Calculated properties

[rev-vdW-DF2] H-terminated Si(001)-(2×1), band of the Si-H stretch of SiH bonded to B and two Si (one mode per cell) at the reacting site after the step BH3(g) + H* → BH2* + H2(g) (at a surface Si atom), in-plane cell area of 2.4 nm² (remark: the product may have lower forms): harmonic wavenumber = 2036 cm-1
[HSE06 hybrid DFT] gallium nitride (GaN), point defect Ti_i, q = +2, S = 1, approx. C3v: net spin on all the Ga atoms = 0.18 electrons, net spin on all the N atoms = 0.37 electrons, net spin on all the Ti atoms = 1.45 electrons
[r2SCAN meta-GGA] P21/c monoclinic phase of HfO2 with Sc dopants at 6.25% of cation sites and charge-neutralizing O vacancies at 1.56% of sites, Hf30Sc2O63 SQS supercell, one configuration, matched to the polar phase's (001) plane at -3% biaxial strain, own lowest-energy orientation (remark: not checked against measurements): calculated band gap (counting any defect levels) = 4.1 eV
[r2SCAN+rVV10 on rescaled r2SCAN geometries] platinum (Pt) (space group No. 225), C bound to a monovacancy, C in 5-fold Pt coordination (remark: not checked against measurements; run without spin, though r2SCAN would give the crystal moments): binding energy of interstitial C to the vacancy (positive if they attract, without zero-point energy) = 0.19 eV, binding energy of interstitial C to the vacancy (positive if they attract, with zero-point energy from r2SCAN) = 0.21 eV
[LC-ωPBE-D3(BJ)/SMD//B3LYP-D4] formation of Ga(OH)2(ONH2)(H2O) and Ga(OH)3(H2O) from NH2OH and Ga(OH)2(OGa(OH)2(H2O))(H2O) in aqueous solution, non-ionized species at 1 mol·L⁻¹ in pure water, solvent not modeled explicitly (remark: checked against only a few measurements): Gibbs energy of reaction at 25 °C = 14.8 kJ/mol
[transition-state theory on optB88-vdW//r2SCAN+rVV10] clean tungsten (110) surface, reaction Mo(NMe2)4 → C8H23MoN4* + H* (by C-H scission; Mo(NMe2)4 = tetrakis(dimethylamido)molybdenum) at a full inhibitor layer of acetylacetone (enol) (bound by Hacac → C5H7O2* + ½ H2; 2.7 per nm²), surface cell area 1.48 nm², p = 10 Pa (remark: not checked against measurements; a product has no bond to the surface, and might desorb; assumes that the H is carried off; with estimated vibrations): log10 of the net rate per site in s⁻¹, ignoring competing reactions (150 °C) = -17.1, log10 of the net rate per site in s⁻¹, ignoring competing reactions (250 °C) = -15.1, log10 of the net rate per site in s⁻¹, ignoring competing reactions (350 °C) = -13.6
[r2SCAN+rVV10 on rescaled rev-vdW-DF2 geometries] substitutional Si on one Al site 5.4 Å below the Al-terminated Al3Ti(110) surface (remark: the same calculation in rev-vdW-DF2 missed its lab check on pure metals): substitution energy (Si taken from solid Si, Al returned to solid Al) = -0.14 eV
[RPBE + a wind-force scattering model] palladium monosilicide (PdSi) (space group No. 62), jump of one matrix silicon atom into an adjacent vacant silicon site, migration path of 2.76 Å, initial-to-final site vector (-0.35, -0.5, -0.14) in crystal coordinates (remark: the same calculation in r2SCAN missed its lab check; its sign is often wrong in transition metals): electron-wind coefficient K, the wind's effective charge times the resistivity (negative if pushed along the electron flow) (current along the jump) = -134 μΩ cm
[r2SCAN+rVV10] a-SiO2 with an OH site density of 4.1 sites/nm², reaction OH* + BuNH2 → C4H10N* + H2O (BuNH2 = butylamine), A = 1.45 nm² per cell (remark: not checked against measurements; one patch of a glass that a learned potential made; the gaseous product is hardly bound there; the slab has a lower form): reaction energy (from the separated reactants to the adsorbed products) = 0.22 eV
[DFT-LDA] wurtzite AlN alloyed with Sc at 16.7% of the cation sites, +3% biaxially strained (0001) film, disorder represented by a single Al40Sc8N48 SQS, concerted polarization flip through the flat-layered hexagonal structure (remark: not checked against measurements): switching barrier = 95.0 meV per formula unit, energy of the reversed state relative to the start, with the dopants left in place = 0.6 meV per formula unit
[ωB97X-D3(BJ)] transition state for conversion of WF6 and HCl into WClF5 and HF by homogeneous vapor-phase protonolysis, singlet PES: H-F distance (forming bond) = 1.22 Å, H-F Mayer bond order (forming bond) = 0.35
[rev-vdW-DF2] vacancy of S beside a vacancy of S in free-standing monolayer PdS2 (pentagonal) (remark: such values missed their lab check): transition level above valence band (+1/0) = -0.17 eV, transition level below conduction band (+1/0) = 1.47 eV, transition level relative to the vacuum level (+1/0) = -5.95 eV, transition level above valence band (0/-1) = 1.16 eV, transition level below conduction band (0/-1) = 0.14 eV, transition level relative to the vacuum level (0/-1) = -4.62 eV